[ωB97M-V//ωB97X-D3(BJ)] the gas-phase reaction Ru(C2H5)Cp(CO)2 + SiH(OSiH3)3 → RuHCp(CO)2 + Si(OSiH3)3(CH2CH3), second reactant: a molecular model of a hydride; surface modeled: silica (remark: not checked against measurements): ΔH of reaction at 298 K = -82.6 kJ mol⁻¹, reaction Gibbs energy ΔrG at 100 °C and 1 bar = -86.7 kJ mol⁻¹, reaction Gibbs energy ΔrG at 200 °C and 1 bar = -87.7 kJ mol⁻¹, reaction Gibbs energy ΔrG at 300 °C and 1 bar = -88.7 kJ mol⁻¹, reaction Gibbs energy ΔrG at 400 °C and 1 bar = -89.7 kJ mol⁻¹
[PW6B95-D3(BJ)//ωB97X-D3(BJ)] oxidative addition reaction RhCl(CO)2 + H2O → RhH(OH)Cl(CO)2 in the gas phase (remark: the same calculation in ωB97M-V missed its lab check on transition metals' reaction enthalpies): ΔH of reaction at 298 K = 41.8 kJ mol⁻¹
[r2SCAN-D4//PBE0-D3(BJ)] the gas-phase reaction Rh2Cl2(PF3)4 → Rh2Cl2(PF3)3 + PF3 (remark: not checked against measurements; the program warned about an electronic state): molar reaction enthalpy at 298 K = 226.3 kJ mol⁻¹
[PBE0-D3(BJ)] the gas-phase reaction Mo(iPrCp)2H2 → Mo(iPrCp)2 + H2 (remark: not checked against measurements): enthalpy change of the reaction at 298 K = 110.2 kJ mol⁻¹, reaction entropy at 298 K and 1 bar = 142 J/(mol K)
[ωB97M-V//PBE0-D3(BJ)] gas-phase reaction Al(C2H5)2(EtCp) → Al(cyclo[C(CH2)CHCHCHCH])(C2H5)2 + CH3 (remark: not checked against measurements): molar reaction enthalpy at 298 K = 322.7 kJ mol⁻¹
[r2SCAN-D4//ωB97X-D3(BJ)] the gas-phase reaction Al(CH3CH(CH3)O)(CH3)2 + SiF(OH)(OSiH3)2 → Al(OSiF(OSiH3)2)(CH3CH(CH3)O)(CH3) + CH4, second reactant: a molecular model of a silanol beside a fluoride; surface modeled: silica (remark: not checked against measurements; the new group bends back onto the metal, which a surface may not allow): ΔH of reaction at 298 K = -184.3 kJ mol⁻¹
[ωB97M(2)//PBE0-D3(BJ)] the gas-phase reaction Nb(NtBu)(NEt2)3 + HF → Nb(NtBu)F(NEt2)2 + HNEt2 (remark: not checked against measurements): enthalpy change of the reaction at 298 K = -94.6 kJ mol⁻¹
[ωB97M-V//PBE0-D3(BJ)] gas-phase reaction Si(CH3)3(N(C(CH3)(NCH3))(CH3)) → Si(CH3)3(N(C(CH3)(N))(CH3)) + CH3: molar reaction enthalpy at 298 K = 322.2 kJ mol⁻¹
[ωB97M(2)//PBE0-D3(BJ)] gas-phase reaction BCl2(OiPr) → BCl2(OH) + propene (remark: not checked against measurements): enthalpy change of the reaction at 298 K = 72.2 kJ mol⁻¹
[optB88-vdW//PBE0-D3(BJ)] gas-phase reaction Hdmap → CH3N(CH3)CH2CHCH2 + H2O, Hdmap: 1-dimethylamino-2-propanol (remark: not checked against measurements): molar reaction enthalpy at 298 K = 65.4 kJ mol⁻¹
[CCSD(T)//ωB97X-D3(BJ)] gas-phase proton-transfer reaction PtCl2(CO)2 + HCOOH → Pt(HCOO)Cl(CO)2 + HCl (remark: the same calculation in ωB97M-V missed its lab check on transition metals' reaction enthalpies): ΔH of reaction at 298 K = 32.1 kJ mol⁻¹
[r2SCAN-D4//PBE0-D3(BJ)] gas-phase reaction SnMe(NMe2)3 + H2O → Sn(NMe2)3(OH) + CH4 (remark: not checked against measurements): enthalpy change of the reaction at 298 K = -50.9 kJ mol⁻¹
[CCSD(T)//PBE0-D3(BJ)] the gas-phase reaction MoCpH(CO)3 + H2 → MoH2(CO)3 + CpH (remark: not checked against measurements): enthalpy change of the reaction at 298 K = 331.6 kJ mol⁻¹
[r2SCAN-D4//ωB97X-D3(BJ)] oxidative addition reaction IrCl(CO)3 + SiH4 → IrH(SiH3)Cl(CO)3 in the gas phase (remark: the same calculation in ωB97M-V missed its lab check on transition metals' reaction enthalpies): ΔH of reaction at 298 K = -50.4 kJ mol⁻¹
[RPBE//PBE0-D3(BJ)] the gas-phase reaction Zn(C2H5)Br → ZnBr + C2H5 (remark: not checked against measurements): molar reaction enthalpy at 298 K = 245.3 kJ mol⁻¹
[CCSD(T)//PBE0-D3(BJ)] gas-phase reaction AlH2(NCO) → AlH + HNCO (remark: not checked against measurements): enthalpy change of the reaction at 298 K = 257.4 kJ mol⁻¹